Computed values

Q: What does r²SCAN give for a Zn atom (bonded to 4 O at 1.97 to 2.04 Å) in non-crystalline In–Ga–Zn oxide with [In]:[Ga]:[Zn] = 5:1:6 (non-defective cell, melt-quench realization 1) (remark: such values missed their lab check; a learned potential made the glass)?
A: The ⁶⁷Zn quadrupolar coupling constant C_Q is 11.4 MHz and the electric field gradient asymmetry parameter is 0.61.

Task: estimate the r²SCAN with HSE06 band edges result for Ni_Si in zinc blende Ge0.5Si0.5 (growth conditions chosen to minimise the dopant's formation energy, chemical potentials of -1.05 eV (Ni) and 0 eV (Si) referenced to the elements) (remark: not checked against measurements).
Answer: formation energy at the VBM for charge state 0 2.67 eV, formation energy at the VBM for charge state -1 3.24 eV, formation energy at the VBM for charge state -2 4.29 eV and defect formation enthalpy with the Fermi energy at midgap 2.67 eV

Q: What does HSE06+rVV10 on r²SCAN+rVV10 geometries give for one sodium atom on an unsupported 1T-phase ZrS2 monolayer with one sulfur vacancy on the upper side (remark: the same calculation in r2SCAN+rVV10 missed its lab check)?
A: The energy of the transition state for crossing the sheet, with the free atom as zero is 0.74 eV and the ΔETS for passing through the sheet (ref. adatom on pristine sheet) is 3.18 eV.

Task: estimate the harmonic transition-state theory on r²SCAN+rVV10//rev-vdW-DF2 result for CH3NH(ads) → CH2NH(ads) + H(ads) on Ti5Si3(0001) with mixed Si/Ti termination (remark: the same calculation in rev-vdW-DF2 missed its lab check on barriers; run without spin, with rev-vdW-DF2's change with spin added; the program warned about an electronic state).
Answer: log10 of the forward rate constant in s⁻¹ at 200 °C 4.7, log10 of the forward rate constant in s⁻¹ at 300 °C 6.1, log10 of the forward rate constant in s⁻¹ at 400 °C 7.0 and log10 of the reverse reaction rate per site in s⁻¹ at unit coverages and 300 °C -3.1

Q: What does rev-vdW-DF2 give for CH2C(C)O adsorbed on Mo(110)?
A: The d(C_ads–Mo_surf), shortest is 2.02 Å, the d(O_ads–Mo_surf), shortest is 2.09 Å, the longest intra-adsorbate C-C bond length is 1.43 Å, the r_max(C–H), adsorbate-internal bonds is 1.10 Å and the r(C–O) within the adsorbate is 1.39 Å.

Task: estimate the r²SCAN result for a free-standing 1.07 nm thick (001) film of TiSi2 (Fddd) (with a the shortest axis and c the longest, 5 atomic layers, 300 K, current along [1-10], by projection on atomic spheres) (remark: magnetic here, unlike the bulk, perhaps spuriously; functionals differ widely on its moments).
Answer: proportion of the total ballistic conductance G_bal on the Ti and Si atoms of plane 1 from the top 30.8 %, proportion of the total ballistic conductance G_bal on the Ti and Si atoms of plane 2 from the top 13.7 %, proportion of the total ballistic conductance G_bal on the Ti and Si atoms of plane 3 from the top 16.0 %, proportion of the total ballistic conductance G_bal on the Ti and Si atoms of plane 4 from the top 15.6 % and proportion of the total ballistic conductance G_bal on the Ti and Si atoms of plane 5 from the top 23.9 %

Q: What does r²SCAN give for a periodically ordered alloy containing 1 B_Si per 8 Si lattice sites in Si (Fd-3m) (charge-neutral Si7B cell with P-43m symmetry, sheared on the (111) plane in the [11-2] direction, remaining stresses relaxed to zero)?
A: The τ_true(γ = 38.5%) is 7.85 GPa.

Task: estimate the HSE06 ΔSCF on r²SCAN+rVV10 geometries result for a surface O atom (bonded to H, Zn and Ga; donating an H bond to O; 0.5 Å below the adsorbate-free surface's top heavy atom) beside reacted MeOH (split into CH3O (on Ga) and H (on O)) on amorphous InGaZnO4 with 6.9 OH groups/nm² (adsorbate coverage of 0.86 per nm²) (remark: its lab check passed, but had no case like this; one small patch, and a learned potential made the glass; the surface is metastable, as it has a lower form; other products may be lower).
Answer: EB(O 1s) (adsorbate-free surface E_vac = 0, calibrated to one experimental line) 536.18 eV and O 1s CLS relative to the substrate component 1.65 eV